Computed values

When a two-dimensional crystal of Ge₄S₂SeTe is calculated with r2SCAN+rVV10 (remark: doubtful), the VBM depth below vacuum is 4.35 eV.
We ran DFT (PBEsol) on intermetallic Fe₃Sn (0001) (P6₃/mmc, No. 194) (6.4 Å thick) and found that its surface energy is 1.68 J m-2.
We ran DFT (PBEsol) on the (110) surface of RuCoNiGe6 (Imm2) (13.1 Å film) and found that its density of electronic states g(E) within roughly 0.2 eV on either side of the Fermi level is 0.493 states/eV per atom.
We ran PBE+rVV10L on Sb incorporated on the Te sublattice (Sb_Te) in NbWSe₂Te₂ (P6̄m2, No. 187) (doped with 25% antimony) and found that its density of electronic states g(E) within roughly 0.4 eV on either side of the Fermi level is 0.412 states/eV per atom.
When TiNbSi₄ (titanium niobium silicide) (P2₁/m, No. 11) is calculated with DFT (PBEsol), the heat of formation is -0.58 eV/atom.
When a (100) slab of LaCoSi (lanthanum cobalt silicide) (P4/nmm, No. 129) (10.0 Å thick) is calculated with r2SCAN meta-GGA, the density of electronic states g(E) within roughly 0.2 eV on either side of the Fermi level is 0.459 states/eV per atom.
When VW₂CN₂ (Amm2, No. 38) is calculated with PET-OMat-S (machine-learned potential), the polycrystalline shear modulus in the Voigt-Reuss-Hill approximation is 206.0 GPa, the aggregate Young's modulus Y (VRH) is 516.5 GPa, the Poisson's ratio ν_H in the Hill approximation is 0.254, the longitudinal sound velocity v_l (polycrystalline) is 6.987 km s⁻¹, the v_t (polycrystal) is 4.015 km s⁻¹ and the θ_D^el is 617.6 K.
When a neutral Te antisite on the W site (Te_W) in TaWS₃Te (P3m1, No. 156) (vs. pure elements, 24 atoms/cell) is calculated with PET-OMat-S (machine-learned potential) (remark: doubtful: it includes the strain energy of another functional's geometry), the E_form is 4.27 eV.
We ran HSE06 hybrid DFT on HfZrTi₂O₈ (hafnium zirconium titanium oxide) (Imm2, No. 44) and found that its calculated max. energy gap near E_F is 3.898 eV and its calculated gap between the highest occupied and lowest unoccupied levels is 3.898 eV.
We ran HSE06@PBE on thortveitite-type Mg₂As₂O₇ (110) (10.2 Å thick) (remark: doubtful: the cells may differ in a second way, such as a distortion that only some of them made, so their differences needn't come from the stated change) and found that its VBM depth below vacuum is 9.08 eV.
We ran r2SCAN meta-GGA on a neutral In antisite on the Al site (In_Al) in AlIn₃P₄ (aluminum indium phosphide) (P4̄3m, No. 215) (32 atoms per supercell) and found that its mean outward relaxation of the nearest neighbours around the defect is 0.150 Å and its largest displacement of a host atom is 0.150 Å.
We ran rVV10 on MnSb₂F₁₂ (P1̄, No. 2) and found that its net spin moment is 0.33 μ_B/atom.